Calculated properties

We ran DFT (r2SCAN) on a Zn atom (bonded to 3 O and 1 H; to 4 O without the defect; 1.74 Å from the defect) at interstitial H (charge -1; as H on metal; nearest metals Zn at 1.7 Å, Zn at 1.7 Å, Zn at 1.7 Å, Zn at 3.3 Å and Zn at 3.4 Å) in amorphous In-Zn-O with In:Zn = 1:5 (remark: such values missed their lab check; a learned potential made the glass; usually not the lowest form at this charge) and found that its ⁶⁷Zn quadrupolar coupling constant C_Q is -19.4 MHz and its electric field gradient asymmetry parameter is 0.49. When a Zn atom (bonded to 4 O; 3.81 Å from the defect) at an O vacancy holding one H (charge +1; as H on metal; the missing O was bonded to 3 Zn; nearest metals Zn at 1.7 Å, Zn at 1.8 Å, Zn at 2.7 Å, Zn at 2.9 Å and Zn at 3.2 Å) in amorphous In-Zn-O with In:Zn = 1:2 is calculated with DFT (r2SCAN) (remark: such values missed their lab check; a learned potential made the glass; the sign means little, as η is near 1), the ⁶⁷Zn quadrupolar coupling constant C_Q is 15.0 MHz and the electric field gradient asymmetry parameter is 0.99. We ran DFT (r2SCAN) on a Zn atom (bonded to 4 O; 3.83 Å from the defect) at an O vacancy (charge 0; the missing O was bonded to 1 Ga and 3 Zn; nearest metals Ga at 1.4 Å, Zn at 1.7 Å, Zn at 2.0 Å, Zn at 2.3 Å and Zn at 3.4 Å) in amorphous Ga-Zn-O with Ga:Zn = 1:5 (remark: such values missed their lab check; a learned potential made the glass) and found that its ⁶⁷Zn quadrupolar coupling constant C_Q is 16.8 MHz and its electric field gradient asymmetry parameter is 0.43.